Calculated properties

Within r²SCAN with HSE06 band edges, the F_O defect in MgPt3O6 (Cmmm, orthorhombic) (site 4j at 0 0.15 0.5, in equilibrium with the phases into which the crystal would decompose) (remark: further charges may be stable) is found to have a formation energy with Fermi level in mid gap of 2.20 eV.
Within r2SCAN, the (110) facet of ordered Cs0.75Na0.25Pb (Cmcm, orthorhombic) (terminated by 2 Cs, with Pb beneath) is found to have a theoretical gap at face of 0.77 eV.
Within r²SCAN+rVV10, the (201) facet of ordered ZrSe0.5S1.5 (C2/m, monoclinic) (S-terminated, with S, Zr, S and Zr beneath) is found to have an outer atoms move out from slab middle (S) of -0.17 Å.
The (001) facet of BaAu2Se2 (I41/amd, tetragonal) (Se-terminated, with a half-occupied layer of Ba and 2 Au beneath, from the bulk band edges) was studied in r²SCAN+rVV10, where its ionization energy equals 4.7 eV.